DFT results

Compound; System; Functional; Remark; Result
fcc Ir(100) with one surface Ir vacancy per cell; 118 Å² surface supercell; PBEsol + SOC + Boltzmann transport; the same calculation in r2SCAN missed its lab check; "diffuse scattering fraction 1 - p (0 for specular scattering) 0.539; surface-scattering contribution to the resistivity–thickness product per surface, thick-film limit 4.14 μΩ cm nm; non-specular (diffuse) scattering cross section per defect 31.9 Å²; increase in ρt over the clean surface, normalized to 1 defect per nm² 2.45 μΩ cm nm"
Al-terminated CsCl-type NiAl(111) with one adsorbed H atom per cell; 128 Å² surface cell; PBEsol + Boltzmann transport; the same calculation in r2SCAN missed its lab check on pure metals; "diffuse scattering fraction 1 - p (0 for specular scattering) 0.745; surface-scattering contribution to the resistivity–thickness product per surface, thick-film limit 11.66 μΩ cm nm; non-specular (diffuse) scattering cross section per defect -2.5 Å²; increase in ρt over the clean surface, normalized to 1 defect per nm² -0.40 μΩ cm nm"
fcc Rh(100) with an O coverage of 14.7 atoms/nm², randomly deposited and annealed; averaged over 2 configurations, surface cell area 116 Å²; PBEsol + Boltzmann transport; the same calculation in r2SCAN missed its lab check; "diffuse scattering fraction 1 - p (0 for specular scattering) 0.599; surface-scattering contribution to the resistivity–thickness product per surface, thick-film limit 4.02 μΩ cm nm"
C1-structure CoSi2(111) with Si termination and one C adatom per simulation cell; slab cut with (Co) as the second layer, 0.77 Å beneath the top one, surface area per cell 147 Å²; PBEsol + Boltzmann transport; the same calculation in r2SCAN missed its lab check on pure metals; "diffuse scattering fraction 1 - p (0 for specular scattering) 0.543; surface-scattering contribution to the resistivity–thickness product per surface, thick-film limit 10.09 μΩ cm nm; non-specular (diffuse) scattering cross section per defect 30.6 Å²; increase in ρt over the clean surface, normalized to 1 defect per nm² 5.69 μΩ cm nm"
rough Cu(110) (fcc, 0.5 ML self-adatoms, random lattice sites); averaged over 2 configurations, surface cell area 108 Å²; r2SCAN + Boltzmann transport; this method missed its lab check; "diffuse scattering fraction 1 - p (0 for specular scattering) 0.329; direction-averaged (ρ − ρ_bulk)·d per surface of a thick film 4.33 μΩ cm nm; resistivity increase due to surface scattering times film thickness, per surface, for thick films carrying current along [1-10] 4.15 μΩ cm nm; resistivity increase due to surface scattering times film thickness, per surface, for thick films carrying current along [001] 4.50 μΩ cm nm"
H adsorbed on the Al-terminated (001) surface of θ-CuAl2 (one atom per cell); 144 Å² surface supercell; PBEsol + Boltzmann transport; the same calculation in r2SCAN missed its lab check on pure metals; "diffuse scattering fraction 1 - p (0 for specular scattering) 0.218; surface-scattering contribution to the resistivity–thickness product per surface, thick-film limit 4.15 μΩ cm nm; non-specular (diffuse) scattering cross section per defect 6.6 Å²; increase in ρt over the clean surface, normalized to 1 defect per nm² 1.26 μΩ cm nm"
Si-terminated IrSi(100) surface, MnP structure type, atomically flat and clean; as-cut d12 = 0.76 Å, second layer (Si), 1x1 surface unit cell; LAK + Boltzmann transport; the same calculation in r2SCAN missed its lab check on pure metals; "diffuse scattering fraction 1 - p (0 for specular scattering) 0.640; direction-averaged (ρ − ρ_bulk)·d per surface of a thick film 14.03 μΩ cm nm; resistivity increase due to surface scattering times film thickness, per surface, for thick films carrying current along [010] 1.50 μΩ cm nm; resistivity increase due to surface scattering times film thickness, per surface, for thick films carrying current along [001] 26.48 μΩ cm nm; diffuse fraction (1 − p) for the unrelaxed atomic positions, 0 for mirror-like reflection 0.745; resistivity increase due to surface scattering times film thickness, per surface, for thick films with specularity set to zero 21.93 μΩ cm nm"
Pnma Rh2Si(010) with one adsorbed F atom per cell; 80 Å² surface cell; PBEsol + Boltzmann transport; "the same calculation in r2SCAN missed its lab check on pure metals; a wider cell would probably scatter more"; "diffuse scattering fraction 1 - p (0 for specular scattering) 0.622; direction-averaged (ρ − ρ_bulk)·d per surface of a thick film 14.14 μΩ cm nm; resistivity increase due to surface scattering times film thickness, per surface, for thick films carrying current along [100] 19.10 μΩ cm nm; resistivity increase due to surface scattering times film thickness, per surface, for thick films carrying current along [001] 9.20 μΩ cm nm; non-specular (diffuse) scattering cross section per defect 15.2 Å²; increase in ρt over the clean surface, normalized to 1 defect per nm² 3.44 μΩ cm nm"
bcc Mo(100) with one surface Mo vacancy per cell; 159 Å² surface cell; r2SCAN + Boltzmann transport; "this method missed its lab check; the bare face reconstructs in this cell"; "diffuse scattering fraction 1 - p (0 for specular scattering) 0.735; surface-scattering contribution to the resistivity–thickness product per surface, thick-film limit 9.41 μΩ cm nm; non-specular (diffuse) scattering cross section per defect 16.1 Å²; increase in ρt over the clean surface, normalized to 1 defect per nm² 2.06 μΩ cm nm"
thin melt-quenched SiOCH liner on MnP-type NiSi(010); surface cell of 114 Å², layer of 50 atoms/nm², ensemble average over 2 samples; PBEsol + Boltzmann transport; "the same calculation in r2SCAN missed its lab check on pure metals; a learned potential made the layer"; "diffuse scattering fraction 1 - p (0 for specular scattering) 0.845; direction-averaged (ρ − ρ_bulk)·d per surface of a thick film 18.36 μΩ cm nm; resistivity increase due to surface scattering times film thickness, per surface, for thick films carrying current along [100] 13.81 μΩ cm nm; resistivity increase due to surface scattering times film thickness, per surface, for thick films carrying current along [001] 22.91 μΩ cm nm"
Si-terminated fluorite-structure NiSi2(111) with 4.0 × 10¹⁴ O atoms/cm², randomly deposited and then annealed; 2 samples averaged, outermost atomic plane 0.78 Å from the next (Ni) plane at cleavage, simulation cell area 151 Å²; LAK + Boltzmann transport; the same calculation in r2SCAN missed its lab check on pure metals; "diffuse scattering fraction 1 - p (0 for specular scattering) 0.737; surface-scattering contribution to the resistivity–thickness product per surface, thick-film limit 23.09 μΩ cm nm"
H-covered RuAl(110) (CsCl structure type), 8.0 H atoms nm⁻², random deposition followed by annealing; averaged over 2 configurations, surface cell area 101 Å²; LAK + Boltzmann transport; the same calculation in r2SCAN missed its lab check on pure metals; "diffuse scattering fraction 1 - p (0 for specular scattering) 0.556; direction-averaged (ρ − ρ_bulk)·d per surface of a thick film 6.09 μΩ cm nm; resistivity increase due to surface scattering times film thickness, per surface, for thick films carrying current along [001] 1.96 μΩ cm nm; resistivity increase due to surface scattering times film thickness, per surface, for thick films carrying current along [1-10] 10.22 μΩ cm nm"
N-adsorbed ScAl(110) surface in the CsCl structure, 1 N atom per cell; 128 Å² surface supercell; PBEsol + Boltzmann transport; "the same calculation in r2SCAN missed its lab check on pure metals; the bare face reconstructs in this cell"; "diffuse scattering fraction 1 - p (0 for specular scattering) 0.204; direction-averaged (ρ − ρ_bulk)·d per surface of a thick film 7.75 μΩ cm nm; resistivity increase due to surface scattering times film thickness, per surface, for thick films carrying current along [001] 7.91 μΩ cm nm; resistivity increase due to surface scattering times film thickness, per surface, for thick films carrying current along [1-10] 7.61 μΩ cm nm; non-specular (diffuse) scattering cross section per defect 20.4 Å²; increase in ρt over the clean surface, normalized to 1 defect per nm² 7.76 μΩ cm nm"
P21/m AuAl(010) with one adsorbed Cl atom per cell; 160 Å² surface cell, cell with β = 92°; PBEsol + SOC + Boltzmann transport; "the same calculation in r2SCAN missed its lab check on pure metals; a wider cell would probably scatter more"; "diffuse scattering fraction 1 - p (0 for specular scattering) 0.286; direction-averaged (ρ − ρ_bulk)·d per surface of a thick film 6.00 μΩ cm nm; resistivity increase due to surface scattering times film thickness, per surface, for thick films carrying current along [100] 8.16 μΩ cm nm; added resistivity times thickness per surface of a thick film (current perpendicular to [100]) 3.83 μΩ cm nm; non-specular (diffuse) scattering cross section per defect 10.1 Å²; increase in ρt over the clean surface, normalized to 1 defect per nm² 2.11 μΩ cm nm"
fcc Cu(100) surface covered by a thin Al2O3 layer quenched from the melt; surface cell of 102 Å², layer of 49 atoms/nm², ensemble average over 2 samples; PBEsol + Boltzmann transport; "the same calculation in r2SCAN missed its lab check; a learned potential made the layer"; "diffuse scattering fraction 1 - p (0 for specular scattering) 0.489; surface-scattering contribution to the resistivity–thickness product per surface, thick-film limit 5.61 μΩ cm nm"
hcp Ru(11-20) roughened by a half-monolayer strip of its own atoms between two straight steps; terraces ~14.1 Å wide, 120 Å² lateral cell; r2SCAN + Boltzmann transport; this method missed its lab check; "diffuse scattering fraction 1 - p (0 for specular scattering) 0.798; direction-averaged (ρ − ρ_bulk)·d per surface of a thick film 6.14 μΩ cm nm; surface-induced resistivity increment times thickness, Δρs·d, per surface (thick film, step-parallel transport along [0001]) 3.06 μΩ cm nm; thickness times the resistivity added by one surface of a thick film, for current crossing the steps along [1-100] 9.21 μΩ cm nm"
O-covered OsAl(110) (CsCl structure type), 7.9 O atoms nm⁻², random deposition followed by annealing; averaged over 2 configurations, surface cell area 102 Å²; r2SCAN + Boltzmann transport; "this method missed its lab check on pure metals; the bare face reconstructs in this cell"; "diffuse scattering fraction 1 - p (0 for specular scattering) 0.659; direction-averaged (ρ − ρ_bulk)·d per surface of a thick film 7.21 μΩ cm nm; resistivity increase due to surface scattering times film thickness, per surface, for thick films carrying current along [001] 3.42 μΩ cm nm; resistivity increase due to surface scattering times film thickness, per surface, for thick films carrying current along [1-10] 11.00 μΩ cm nm"
Si-terminated OsSi(100) surface, CsCl structure type, atomically flat and clean; 1×1 surface unit cell; PBEsol + SOC + Boltzmann transport; the same calculation in r2SCAN missed its lab check on pure metals; "diffuse scattering fraction 1 - p (0 for specular scattering) 0.869; surface-scattering contribution to the resistivity–thickness product per surface, thick-film limit 39.11 μΩ cm nm; diffuse fraction (1 − p) for the unrelaxed atomic positions, 0 for mirror-like reflection 0.863; resistivity increase due to surface scattering times film thickness, per surface, for thick films with specularity set to zero 45.01 μΩ cm nm"
Al-terminated CsCl-type RuAl(100) under a thin melt-quenched TiN layer; surface cell of 142 Å², layer of 44 atoms/nm², ensemble average over 2 samples; r2SCAN + Boltzmann transport; "this method missed its lab check on pure metals; a learned potential made the layer; so thin a layer can crystallize, which makes the result depend on the cell; a wider cell would probably scatter more"; "diffuse scattering fraction 1 - p (0 for specular scattering) 0.327; surface-scattering contribution to the resistivity–thickness product per surface, thick-film limit 2.72 μΩ cm nm"
Si-terminated C54 TiSi2(010) with one adsorbed F atom per cell; cut with its top layer 0.72 Å above the next (Ti) layer, 163 Å² surface cell, with a the shortest axis and c the longest; LAK + Boltzmann transport; "the same calculation in r2SCAN missed its lab check on pure metals; the bare face reconstructs in this cell"; "diffuse scattering fraction 1 - p (0 for specular scattering) 0.531; direction-averaged (ρ − ρ_bulk)·d per surface of a thick film 10.28 μΩ cm nm; resistivity increase due to surface scattering times film thickness, per surface, for thick films carrying current along [100] 6.89 μΩ cm nm; resistivity increase due to surface scattering times film thickness, per surface, for thick films carrying current along [001] 13.90 μΩ cm nm; non-specular (diffuse) scattering cross section per defect 13.9 Å²; increase in ρt over the clean surface, normalized to 1 defect per nm² 2.69 μΩ cm nm"
Al-terminated D513 Ni2Al3(0001) with a flat, clean surface; cut with its top layer 1.00 Å above the next (Ni) layer, primitive surface cell; LAK + Boltzmann transport; the same calculation in r2SCAN missed its lab check on pure metals; "diffuse scattering fraction 1 - p (0 for specular scattering) 0.081; surface-scattering contribution to the resistivity–thickness product per surface, thick-film limit 1.52 μΩ cm nm; diffuse fraction (1 − p) for the unrelaxed atomic positions, 0 for mirror-like reflection 0.082; resistivity increase due to surface scattering times film thickness, per surface, for thick films with specularity set to zero 18.82 μΩ cm nm"
Al/Sc-terminated L12 Al3Sc(100) with a flat, clean surface; 1×1 surface unit cell; LAK + Boltzmann transport; the same calculation in r2SCAN missed its lab check on pure metals; "diffuse scattering fraction 1 - p (0 for specular scattering) 0.004; surface-scattering contribution to the resistivity–thickness product per surface, thick-film limit 0.10 μΩ cm nm; diffuse fraction (1 − p) for the unrelaxed atomic positions, 0 for mirror-like reflection 0.007; resistivity increase due to surface scattering times film thickness, per surface, for thick films with specularity set to zero 26.88 μΩ cm nm"
Al-terminated θ-CuAl2(110) under a thin melt-quenched TaN layer; layer of 44 atoms per nm², mean of 2 samples, cut with its top layer 1.35 Å above the next (Al) layer, termination variant 1, 163 Å² surface cell; r2SCAN + Boltzmann transport; "this method missed its lab check on pure metals; a learned potential made the layer"; "diffuse scattering fraction 1 - p (0 for specular scattering) 0.825; direction-averaged (ρ − ρ_bulk)·d per surface of a thick film 10.80 μΩ cm nm; resistivity increase due to surface scattering times film thickness, per surface, for thick films carrying current along [001] 10.09 μΩ cm nm; resistivity increase due to surface scattering times film thickness, per surface, for thick films carrying current along [1-10] 11.52 μΩ cm nm"
C-adsorbed fcc Al(111), 1 C atom per simulation cell; 111 Å² surface supercell; LAK + Boltzmann transport; the same calculation in r2SCAN missed its lab check; "diffuse scattering fraction 1 - p (0 for specular scattering) 0.681; surface-scattering contribution to the resistivity–thickness product per surface, thick-film limit 6.59 μΩ cm nm; non-specular (diffuse) scattering cross section per defect 22.6 Å²; increase in ρt over the clean surface, normalized to 1 defect per nm² 2.18 μΩ cm nm"
H-covered NiSi(010) (MnP structure type), 7.0 H atoms nm⁻², random deposition followed by annealing; averaged over 2 configurations, surface cell area 114 Å²; r2SCAN + Boltzmann transport; this method missed its lab check on pure metals; "diffuse scattering fraction 1 - p (0 for specular scattering) 0.880; direction-averaged (ρ − ρ_bulk)·d per surface of a thick film 19.09 μΩ cm nm; resistivity increase due to surface scattering times film thickness, per surface, for thick films carrying current along [100] 14.31 μΩ cm nm; resistivity increase due to surface scattering times film thickness, per surface, for thick films carrying current along [001] 23.87 μΩ cm nm"
atomically smooth, adsorbate-free Si-terminated MoSi2(001) in the C11b structure; as-cut d12 = 1.33 Å, second layer (Si), 1x1 surface unit cell; PBEsol + Boltzmann transport; the same calculation in r2SCAN missed its lab check on pure metals; "diffuse scattering fraction 1 - p (0 for specular scattering) 0.007; surface-scattering contribution to the resistivity–thickness product per surface, thick-film limit 0.39 μΩ cm nm; diffuse fraction (1 − p) for the unrelaxed atomic positions, 0 for mirror-like reflection 0.006; resistivity increase due to surface scattering times film thickness, per surface, for thick films with specularity set to zero 58.18 μΩ cm nm"
bcc W(100) under a thin melt-quenched TaN layer; layer of 44 atoms per nm², mean of 2 samples, 161 Å² surface cell; PBEsol + SOC + Boltzmann transport; "the same calculation in r2SCAN missed its lab check; a learned potential made the layer; the bare face reconstructs in this cell"; "diffuse scattering fraction 1 - p (0 for specular scattering) 0.672; surface-scattering contribution to the resistivity–thickness product per surface, thick-film limit 13.58 μΩ cm nm"
clean, flat bcc W(100) surface; 1×1 surface unit cell; PBEsol + SOC + Boltzmann transport; "the same calculation in r2SCAN missed its lab check; the bare face reconstructs in a wider cell"; "diffuse scattering fraction 1 - p (0 for specular scattering) 0.659; surface-scattering contribution to the resistivity–thickness product per surface, thick-film limit 13.32 μΩ cm nm; diffuse fraction (1 − p) for the unrelaxed atomic positions, 0 for mirror-like reflection 0.578; resistivity increase due to surface scattering times film thickness, per surface, for thick films with specularity set to zero 20.21 μΩ cm nm"
N-covered IrAl(110) (CsCl structure type), 7.9 N atoms nm⁻², random deposition followed by annealing; averaged over 2 configurations, surface cell area 101 Å²; LAK + Boltzmann transport; "the same calculation in r2SCAN missed its lab check on pure metals; a wider cell would probably scatter more"; "diffuse scattering fraction 1 - p (0 for specular scattering) 0.523; direction-averaged (ρ − ρ_bulk)·d per surface of a thick film 25.54 μΩ cm nm; resistivity increase due to surface scattering times film thickness, per surface, for thick films carrying current along [001] 17.19 μΩ cm nm; resistivity increase due to surface scattering times film thickness, per surface, for thick films carrying current along [1-10] 34.16 μΩ cm nm"
Si-terminated LaSi2(001) surface, ThSi2 structure type, atomically flat and clean; as-cut d12 = 1.09 Å, second layer (Si), 1x1 surface unit cell; PBEsol + Boltzmann transport; the same calculation in r2SCAN missed its lab check on pure metals; "diffuse scattering fraction 1 - p (0 for specular scattering) 0.237; direction-averaged (ρ − ρ_bulk)·d per surface of a thick film 5.70 μΩ cm nm; surface-induced resistivity increment times thickness, Δρs·d, per surface (thick film, transport along the lower-resistivity of two orthogonal surface axes) 5.62 μΩ cm nm; thick-film (ρ − ρ_bulk)·d per surface for current along the more resistive of two perpendicular in-plane axes 5.78 μΩ cm nm; diffuse fraction (1 − p) for the unrelaxed atomic positions, 0 for mirror-like reflection 0.255; resistivity increase due to surface scattering times film thickness, per surface, for thick films with specularity set to zero 24.08 μΩ cm nm"
L12 Al3Zr(111) with a flat, clean surface; 1×1 surface unit cell; r2SCAN + Boltzmann transport; this method missed its lab check on pure metals; "diffuse scattering fraction 1 - p (0 for specular scattering) 0.489; surface-scattering contribution to the resistivity–thickness product per surface, thick-film limit 8.58 μΩ cm nm; diffuse fraction (1 − p) for the unrelaxed atomic positions, 0 for mirror-like reflection 0.507; resistivity increase due to surface scattering times film thickness, per surface, for thick films with specularity set to zero 17.56 μΩ cm nm"